DFT results

With SevenNet-l3i5 (machine-learned potential), we obtain for L10 PdPt [P4/mmm, no. 123] an enthalpy of mixing ΔH_mix with respect to pure Fm-3m palladium and Fm-3m platinum of -39.91 meV per atom.